{"compound": "ordered AlAs0.75Sb0.25", "space_group": "P3m1, No. 156", "method": "SevenNet-l3i5+D3(BJ) (machine-learned potential)", "formation energy [eV per atom]": -0.32}
{"compound": "TaPb2LaO6", "space_group": "C2/m, No. 12", "method": "PBEsol", "formation energy [eV per atom]": -2.38}